With rev-vdW-DF2, we obtain for CCHCHCC* dissociation into CHCHC* and C2* on Mo(321) (remark: not checked against measurements) a reaction energy at infinite separation of the adsorbed species of -0.25 eV.

Calculations on the Ni + Sb system (two neutral atoms in free space) (most stable electronic state found) with scalar-relativistic r2SCAN yield a gap from the lowest to the next electron configuration found with the atoms 1.5 Å apart of 0.06 eV, a gap from the lowest to the next electron configuration found with the atoms 1.6 Å apart of 0.33 eV, a gap from the lowest to the next electron configuration found with the atoms 1.8 Å apart of 0.40 eV, a gap from the lowest to the next electron configuration found with the atoms 2 Å apart of 0.01 eV and a gap from the lowest to the next electron configuration found with the atoms 2.2 Å apart of 0.18 eV.

With PBEsol + Landauer transport, we obtain for C at the Σ7 (0001) twist grain boundary in hcp Ru (interstitial, 2.26 solute atoms per nm²) (remark: the same calculation in r2SCAN missed its lab check on pure metals' clean boundaries; the solute changed the boundary's structure; may not be converged) a RA_doped − RA_clean of -0.041 fΩ m², a RA of 0.584 fΩ m², a R̄ of 49.5 % and a ballistic Landauer conductance per unit area of 0.8469 ×10¹⁵ S/m².

With HISS, we obtain for an O vacancy near the interface of Al2O3 on Al0.25Ga0.75N(0001) (3.6 Å into the amorphous Al2O3 from interface 1, the Ga face, (0001), of Al0.25Ga0.75N against Al2O3, at a site bonded to 3 Al, Fermi level at the VBM of Al0.25Ga0.75N, against O2 molecules) (remark: one site in one model; includes a wider rearrangement of the stack; not converged with the cell's size; a lower structure may be missing; not checked against measurements) a ΔE_f, charge state +2 of -0.64 eV.

With hybrid DFT (HSE06), we obtain for a Ni-on-Ge substitution in rutile GeO₂ in #136 (ground-state structure at each charge state q) (remark: the supercell may bias an open shell's anisotropy; not checked against measurements) an algebraically smallest eigenvalue of P_ij, the elastic dipole tensor, in the -1 charge state with E_F at the valence-band edge (positive if the crystal expands) of -0.3 eV, an intermediate principal double-force moment of the defect (elastic dipole, positive = expansive), charge -1, Fermi level at the top of the valence band of -0.2 eV and a highest elastic dipole principal value for the defect with charge -1, Fermi level at the top of the valence band (expansion positive) of 8.9 eV.

Calculations on an As-on-Sb substitution in antimonselite (Sb₂Se₃) (Wyckoff position 4c, coordinated by 5 Se at an average distance of 2.84 Å) with r2SCAN+rVV10 with HSE06 band edges (remark: a charge may not be stable) yield a (2+/0) CTL above the VBM of 0.08 eV, a (2+/0) CTL below the CBM of 1.33 eV, a (0/2-) CTL above the VBM of 1.36 eV and a (0/2-) CTL below the CBM of 0.05 eV.

Calculations on a Zn atom (bonded to 4 O; 2.85 Å from the defect) at interstitial H (charge +1; as a hydroxyl; nearest metals Ga at 2.4 Å, Zn at 2.5 Å, Ga at 2.7 Å, Ga at 2.8 Å and Zn at 2.8 Å) in a-GaZnO (Ga:Zn = 2:1) with HSE06 on r2SCAN geometries (remark: such values missed their lab check; a learned potential made the glass) yield a ⁶⁷Zn quadrupolar coupling constant C_Q of 33.6 MHz.

Calculations on the decomposition of surface-bound CH₃CCH₂ to surface-bound CH₂CCH₂ and hydrogen adatom on Cu(111) with RPBE//rev-vdW-DF2 (remark: not checked against measurements) yield a reaction energy at infinite separation of the adsorbed species of 0.62 eV.

With RPBE on r2SCAN+rVV10 geometries, we obtain for one W atom on free-standing monolayer 1H-MoTe2 with O in place of one Te of the upper face (remark: not checked against measurements; the top is a crossing of two electronic states; assumes that the spin changes freely) an activation energy for passing through the sheet from above, starting from the landing site of 4.44 eV and a crossing barrier from the lower face to the upper face, with the landed adatom as initial state of 0.78 eV.

Calculations on the gas-phase dipolar dissociation e⁻ + Rh(OH) → Rh⁺ + OH⁻ + e⁻ with r2SCAN-D4//ωB97X-D3(BJ) (remark: not checked against measurements; an atom's spin-orbit lowering may be too small) yield a thermochemical onset at 0 K of 9.14 eV.

With DFT (r2SCAN), we obtain for an O atom (bonded to 1 In, 1 Ga and 1 Zn; 3.12 Å from the defect) at an O vacancy (charge 0; the missing O was bonded to 2 In, 1 Ga and 1 Zn; nearest metals Ga at 1.6 Å, Zn at 1.7 Å, In at 2.5 Å, In at 3.2 Å and Ga at 3.8 Å) in amorphous InGaZnO4 of low density (5.24 g/cm³) (remark: not checked against measurements; a learned potential made the glass; with the core hole its sign may differ) an O 1s binding energy shift without final-state effects, relative to the O average in the defect-free film of 0.34 eV and a ΔE_B(O 1s, initial state) with respect to the same site in the defect-free cell of 0.08 eV.

With PBEsol+SOC + Boltzmann transport, we obtain for face-centered cubic Ir(100) coated with a thin melt-quenched Si₃N₄ film (layer coverage 47 nm⁻², mean over 2 configurations, surface supercell area 118 Å²) (remark: the same calculation in r2SCAN missed its lab check; a learned potential made the layer) a complement of the specularity parameter, 1 - p (0 for specular scattering) of 0.878 and a resistivity increase due to surface scattering times film thickness, per surface, for thick films of 6.75 μΩ cm nm.

Calculations on a free-standing ZrO₂ slab (parent phase: polar orthorhombic Pca21, orientation: (111), cation layers: 5) (polar axis along c, 3 H₂O adsorbed on each surface per 46 Å² cell) with LDA on r2SCAN+rVV10 geometries (remark: the same calculation in r2SCAN+rVV10 missed its lab check; includes the effect of the field from its faces' net charge) yield an integral adsorption energy per H₂O, starting from the uncovered film (negative for exothermic uptake) of -1.643 eV.

With RPBE//rev-vdW-DF2, we obtain for splitting of chemisorbed CH₃C(CH)O into adsorbed CH₃C(C)O and a hydrogen adatom on Al-terminated RuAl(100) (remark: not checked against measurements) a reaction energy at infinite separation of the adsorbed species of 0.50 eV.

With HSE06 on r2SCAN geometries, we obtain for a Zn atom (neighbours O at 1.94, 1.94, 2.02 and 2.04 Å; nearest metal Zn at 3.04 Å; 4.36 Å from the defect) at interstitial H (charge 0; as H on metal; nearest metals Zn at 1.7 Å, In at 2.5 Å, Zn at 3.1 Å, In at 3.1 Å and In at 3.3 Å) in amorphous InGaZnO_x (In/Ga/Zn molar ratio 5/1/6) (remark: a learned potential made the glass; the structure isn't a minimum in HSE06; this form is never the stable one in HSE06) an atomic s spin population ρ_s in the PAW sphere of 0.000 electrons, an atomic p spin population (PAW sphere) of 0.002 electrons and a l = 2 spin population in the atom's PAW augmentation sphere of 0.003 electrons.

Calculations on the gas-phase reaction GaH2Me → GaH2 + Me with a collision-limit estimate on CCSD(T)//PBE0-D3(BJ) (remark: not checked against measurements) yield an upper-bound log10 k(p→∞) at 200 °C, with k in s⁻¹ of -17.3, an upper-bound log10 k(p→∞) at 300 °C, with k in s⁻¹ of -11.1 and an upper-bound log10 k(p→∞) at 400 °C, with k in s⁻¹ of -6.8.

With rev-vdW-DF2//r2SCAN+rVV10, we obtain for the reaction O-H* + Ru(tmm)(CO)3 → O-Ru(CO)3(tmm·H)* (Ru(tmm)(CO)3 = tricarbonyl(trimethylenemethane)ruthenium) at a full inhibitor layer of acetylacetone (enol) (bound by Hacac + OH* → C5H7O2* + H2O; 3.3 per nm²) on a-HfO₂ (6.7 OH/nm²) (surface cell area 1.19 nm²) (remark: not checked against measurements; a surface atom is drawn up, over an unknown barrier; one patch of a glass that a learned potential made) a ΔE_rxn (separated reactants → adsorbed products) of 1.83 eV.

Calculations on the reaction [C4H7O2]* + Ru(EtCp)2 → EtCp* + [C4H7O2]Ru(EtCp) (Ru(EtCp)2 = bis(ethylcyclopentadienyl)ruthenium) at a full inhibitor layer of butanoic acid (bound by nPrCOOH + NH2* → C4H7O2* + NH3; 4.3 per nm²), less one molecule per cell, on amorphous Si₃N₄ film surface with NH₂ and NH site densities of 4.3 and 4.3 nm⁻², respectively (10 Pa gas pressure, 1.16 nm² cell) with transition-state theory on optB88-vdW//r2SCAN+rVV10 (remark: not checked against measurements; from a constrained structure, not a true saddle; its edge-sharing tetrahedra may be unusually reactive; one patch of a glass that a learned potential made; the slab has a lower form; with estimated vibrations) yield a log10 k_fwd (k_fwd in s⁻¹, adsorbed reactant) at 250 °C of -36.4.

With DD-r2SCAN, we obtain for a Hf-on-Al substitution in α-Al₂O₃ (μ_tot(q = +1) = 0 μB, μ_tot(q = 0) = 1 μB) (remark: such barriers missed their lab check, and real ones can be far lower) a Marcus barrier height for electron trapping at the defect with charge +1 of 0.30 eV.

With ωB97X-D3(BJ), we obtain for gaseous PO2Br⁺ (doublet, cation of: bromodioxophosphorus) a min. P-O distance (centre to ligand) of 1.431 Å, a center-to-ligand d_max(P–O) of 1.521 Å, a R_P–Br of 2.072 Å, a min ∠Br-P-O of 98 degrees, a maximum Br-P-O angle of 130 degrees and an O–P–O angle of 133 degrees.

Calculations on a surface Si atom (bonded to 3 Co and 3 Si, and to O of the adsorbate; 0.1 Å below the adsorbate-free surface's top heavy atom) beside intact adsorbed acetic acid on CoSi₂(111) (bare, Si-Co-Si termination) (adsorption density 0.91 nm⁻²) with PBEsol ΔSCF on r2SCAN+rVV10 geometries (remark: its lab check passed, but had no case like this; at best metastable, as a reacted form is lower) yield a binding energy of the Si 2p3/2 photoemission line (zero at the Fermi level, calibrated using one measured line) of 99.88 eV and a XPS chemical shift of Si 2p3/2 from the substrate component of 0.30 eV.

With DFT (r2SCAN), we obtain for a Li-on-Si substitution in Si₂ON₂ in #36 a Li–O nearest-neighbour bond length for charge +3 of 1.79 Å, an off-center distance of the Li dopant, charge state +3 of 2.57 Å, a Li–O nearest-neighbour bond length for charge +1 of 1.83 Å, an off-center distance of the Li dopant, charge state +1 of 3.00 Å, a Li–O nearest-neighbour bond length for charge 0 of 1.73 Å and an off-center distance of the Li dopant, charge state 0 of 0.11 Å.

With r2SCAN+rVV10, we obtain for one Ne atom in a-Nb₂O₅ (in the ring of 7 Nb and 7 O forming one cell's limiting constriction, whose centre lies 1.89 Å from the nearest atom of the undistorted network, shortest contact 2.26 Å for Ne···O) (remark: not checked against measurements; a learned potential made the glass) an E_a for permeation (highest transition state on the easiest route through the glass vs. the free gas) of 1.21 eV, an E_a for diffusion (highest transition state on the easiest route through the glass vs. the most stable site) of 1.38 eV and a zero-point contribution to the permeation barrier of 0.04 eV.

Calculations on gaseous H2S2 (name: disulfane) with binary-encounter-Bethe (BEB) theory on Hartree-Fock orbitals with an ωB97M-V threshold (remark: not checked against measurements) yield a total electron ionization cross section at 100 eV of 7.54 Å², a total electron ionization cross section at 200 eV of 5.62 Å², a total electron ionization cross section at 500 eV of 3.14 Å² and a total electron ionization cross section at 1000 eV of 1.86 Å².

With ωB97X-D3(BJ), we obtain for gaseous GaH3(thf)⁺ (doublet, cation of: trihydrido(tetrahydrofuran)gallium) a zero-point vibrational energy of 3.750 eV.

Calculations on the (3 3 1̄) free surface of NiAl in #221 (miscut from (110), not reconstructed, energetically preferred edge in PBEsol at the middle of the chemical potential range, most undercoordinated atom aluminum with 7 neighbors, 0.5 Al atoms per period above the bulk-plus-terrace count) with DFT (PBEsol) (remark: not checked against measurements) yield a workfunction of 4.61 eV.

With r2SCAN on r2SCAN+rVV10 geometries, we obtain for the reaction Si-O + H2 → Si-H + H-O of one molecule with one Si-O bond in amorphous SiOCN with 11 at.% H (Si₄₀O₄₀N₁₈C₁₀H₁₄ model) (single typical site: bond length 1.62 Å, Si under attack with 3 O and 1 N neighbors, departing O with 2 Si neighbors and a bond angle of 120°) (remark: not checked against measurements; the glass is a bond-switching model) an energy of the unreacted molecule adjacent to the bond vs. the isolated molecule and guest-free glass of -0.01 eV.

With r2SCAN + Boltzmann transport with a constant mean free path, we obtain for LaRh₃ in #194 (r²SCAN geometry) (remark: this method missed its lab check; the bands' parts of the mean Hall coefficient nearly cancel, so unequal scattering could change even its sign) an ordinary R_H at 295 K (H ∥ a, low-field limit, negative if electron-like) of -2.42 ×10⁻¹⁰ m³/C, a low-field ordinary Hall coeff. (295 K, B ∥ c, n-type negative) of 2.73 ×10⁻¹⁰ m³/C and an orientation-averaged normal Hall coefficient at 295 K (low field, negative for n-type conduction) of -0.705 ×10⁻¹⁰ m³/C.

Calculations on ZrO₂:Y,Ga (P21/c monoclinic), Y on 6.25% and Ga on 6.25% of cation sites, compensating vacancies on 3.12% of O sites (zero external stress, random alloy modelled by one Zr₂₈Y₂Ga₂O₆₂ SQS) with DFT (r2SCAN) (remark: not checked against measurements) yield a tr(ε_∞)/3 of 4.69.

With a mean-field microkinetic model on rev-vdW-DF2 (worse than guessing on published processes), we obtain for thermal Ir ALD on Ir(111) using Ir(EtCp)(CO)2 followed by HI and then H₂ (doses: 10 Pa for 2 s then 100 Pa for 10 s then 100 Pa for 10 s, with 5 s purges) (remark: this model missed its lab check; the precursor already loosens a ligand as it lands; the model has no sink for the precursor's carbon, so any that stays limits growth; by-products leave only because the model's crowding weakens their binding; self-limited growth, with solid C favoured) a net growth per cycle (GPC) of Ir at 200 °C of 0.36 atoms/nm².

Calculations on RP-structured Ba₂ZrO₄ (film with +2% biaxial strain in the (001) plane, P42/ncm symmetry, ideal Ruddlesden-Popper frame with a ≤ b, single-domain state at constant strain and 0 K) with r2SCAN+rVV10 with PBEsol's Born charges and ε∞ (remark: not checked against measurements) yield a cross-plane relative permittivity ε_r from the D–E chord between ±1 MV/cm of 18.3, a P_ind normal to the film (E = 1 MV/cm) of 1.53 μC/cm2 and an out-of-plane W_st at 1 MV/cm of 0.77 J/cm³.

Calculations on YPt2Sn in P63/mmc (r2SCAN structure) with HSE06 + Boltzmann transport with a constant relaxation time (remark: the same calculation in r2SCAN missed its lab check on Hall coefficients for a constant mean free path; so anisotropic that a polycrystal's value can lie far from the mean) yield an ordinary R_H at 295 K (H ∥ a, low-field limit, negative if electron-like) of 1.95 ×10⁻¹⁰ m³/C, a low-field ordinary Hall coeff. (295 K, B ∥ c, n-type negative) of 5.59 ×10⁻¹⁰ m³/C and an orientation-averaged normal Hall coefficient at 295 K (low field, negative for n-type conduction) of 3.16 ×10⁻¹⁰ m³/C.